* GaAs:Sb (F-43m, N_Sb = 6.9×10²⁰ cm⁻³, 3.12% of As sites), periodic array of neutral dopants, at the undoped r2SCAN lattice, no spin-orbit coupling: TASK on r2SCAN geometries (remark: not checked against measurements) band velocity relative to the undoped band's (corrected for the array's band folding, conduction band, at the level that one electron per dopant would reach) 1, spectral weight kept by the unfolded band (conduction band, at the level that one electron per dopant would reach) 97 %, share of the band on Sb (conduction band, at the level that one electron per dopant would reach) 0.9 %, share of the band on the replaced atom before doping (conduction band, at the level that one electron per dopant would reach) 1.2 %
* BP (F-43m) with Si on 1.56% of the B sites (6.7×10²⁰ cm⁻³), periodic array of neutral dopants, at the undoped r2SCAN lattice, no spin-orbit coupling: HSE06 on r2SCAN geometries (remark: not checked against measurements) band velocity relative to the undoped band's (corrected for the array's band folding, at the Fermi surface) 0.99, spectral weight kept by the unfolded band (at the Fermi surface) 97 %, share of the band on Si (at the Fermi surface) 2.5 %, share of the band on the replaced atom before doping (at the Fermi surface) 0.6 %
* 4H-SiC (P63mc) at a substitutional Pb doping level of 7.6×10²⁰/cm³ (1.56% of C lattice sites), periodic array of neutral dopants, site beside 4 Si (hexagonal), at the undoped r2SCAN lattice, site symmetry 3m, no spin-orbit coupling: r²SCAN (remark: not checked against measurements; another form is close in energy, and other methods may prefer it) band velocity relative to the undoped band's (corrected for the array's band folding, conduction band, at the level that one electron per dopant would reach) 0.96, spectral weight kept by the unfolded band (conduction band, at the level that one electron per dopant would reach) 94 %, share of the band on Pb (conduction band, at the level that one electron per dopant would reach) 3.0 %, share of the band on the replaced atom before doping (conduction band, at the level that one electron per dopant would reach) 0.3 %
* AlAs:Ge (F-43m, N_Ge = 3.4×10²⁰ cm⁻³, 1.56% of As sites), periodic array of neutral dopants, at the undoped r2SCAN lattice, no spin-orbit coupling: LAK on r2SCAN geometries (remark: not checked against measurements; its carriers are neither clearly free nor bound) band velocity relative to the undoped band's (corrected for the array's band folding, valence band, at the level that one hole per dopant would reach) 0.81, spectral weight kept by the unfolded band (valence band, at the level that one hole per dopant would reach) 57 %, share of the band on Ge (valence band, at the level that one hole per dopant would reach) 17 %, share of the band on the replaced atom before doping (valence band, at the level that one hole per dopant would reach) 1.3 %